DFT results

formula; symmetry; theory; remark; energy of mixing from GeSb2Te4 and GeBi2Te4 in the R3m structure [meV/atom]
Ge₂Bi₃SbTe₈; Cm; rev-vdW-DF2; -; 0.749
Ge₂BiSb₃Te₈; Cm; HSE06 hybrid DFT; doubtful: it includes the strain energy of another functional's geometry; 0.760